[PET-MAD-S 1.6+D3(BJ) (machine-learned potential)] C7H9N (C2/c, monoclinic), external pressure of 3 GPa: lowest zone-centre optic mode frequency (negative when imaginary) = 46.84 cm^-1
[HSE06@PBE] spinel Zr3N4: calculated minimum direct band gap = 1.979 eV; vs observed: Zr3N4 (cubic (c-Zr3N4), I-43d): band gap = 1.6 eV
[r2SCAN] In3Ti2Sc (Cmmm, orthorhombic), same cell size and shape as ScZr2In3: average nearest-neighbor distance = 3.062 Å, mean Ti-site bond distance (CN = 12) = 3.132 Å
[PBEsol] Mg2Cd5Te7 (R3m, rhombohedral), -1.6% strain applied along the [0001] axis: harmonic mean of the directional hole effective masses = 0.230 mₑ, strain-induced change in total energy = 1.313 meV per atom, uniaxial stress σ (positive in tension) = -0.749 GPa
[evGW0@r2SCAN] Ta2BaSe2S4 (Cm, monoclinic): calculated E_gap = 2.10 eV
[rVV10] CSe2 (Cmce), at 0.5 GPa: mean atomic volume = 26.6 Å³/atom
[optB88-vdW] Zr3CrSi4C8 (P1) (remark: doubtful: it includes the strain energy of another functional's geometry): formation energy from the elements = -0.02 eV/atom
[SevenNet-l3i5 (machine-learned potential)] Yb2O2S (P-3m1, trigonal), external pressure of 6 GPa: mean atomic volume = 15.7 Å³/atom
[PBEsol] BaCdPF (P4/nmm): formation energy from the elements = -1.86 eV/atom
[WC] IrCuAl (Imma) (remark: doubtful: it includes the strain energy of another functional's geometry): formation energy from the elements = -0.22 eV/atom
[SCAN] HgZnSSe (P63mc): calculated E_gap = 0.51 eV
[HSE06] RaLi2GeSe4 (I-42m, tetragonal), -2.4% strain applied along the [100] axis: c-axis length = 8.732 Å, theoretical density = 4.909 g/cm3, average nearest-neighbor distance = 2.543 Å, smallest first-neighbour distance of radium = 3.344 Å, largest Ra–ligand distance in the first coordination shell = 3.524 Å, average transverse strain = 0.877 %
[PET-OMat-S (machine-learned potential)] FeAcNaH6 (P3m1, trigonal): mean atomic volume = 10.5 Å³/atom
[PET-MAD-S 1.6 (machine-learned potential)] La5SbBi4 (I4/m, tetragonal), -2% strain applied along the [001] axis: mean atomic volume = 35.9 Å³/atom
[PET-OMAD-S (machine-learned potential)] ordered Sr0.5Ca0.5AuGa (P-3m1, trigonal): lowest zone-centre optic mode frequency (negative when imaginary) = 64.40 cm^-1
[evGW0@PBEsol] MgRb2IBr3 (Immm, orthorhombic), external pressure of 4.5 GPa: calculated E_gap = 6.03 eV
[r2SCAN] ordered Cd0.6Mg0.4Te (R3m, rhombohedral), +2.4% equibiaxial strain in (0001): harmonic mean of the directional hole effective masses = 0.351 mₑ, strain-induced change in total energy = 8.290 meV per atom, average in-plane normal stress (+ tensile, − compressive) = 1.627 GPa
[PET-OMat-S (machine-learned potential)] NiPtFeSi3 (Pmm2, orthorhombic) (remark: without LO-TO splitting): ω_max(Γ) = 382 cm^-1
[LDA] Pd4AuIn (C2/m), +0.8% biaxial strain in the (001) plane: N(E) within ~0.2 eV of E_F = 0.481 states/eV per atom
[r2SCAN] Co2W5CrMo4 (C2/m, monoclinic), same cell size and shape as Mo4Mn5CrCo2: Debye temperature (elastic) = 490.4 K
[r2SCAN] In2Au5Sb2 (P-3m1, trigonal): calculated E_gap = 0.00 eV
[vdW-DF2] ordered In0.25Ga0.75Sb0.75As0.25 (R3m, rhombohedral), -1% strain applied along the [11-20] axis: mean atomic volume = 32.7 Å³/atom
[evGW0@r2SCAN] ordered W0.25Mo0.75Se2 (P-6m2, hexagonal), -2% equibiaxial strain in (0001): calculated minimum direct band gap = 2.264 eV
[PBEsol] NiPtFe6 (Fm-3m, cubic): mean atomic volume = 11.8 Å³/atom